DFT results

Crystal; Space group; Theory; Average volume per atom [Å³ per atom]
AgCuGa2O4; P-6m2, #187; r2SCAN+D3(BJ); 11.5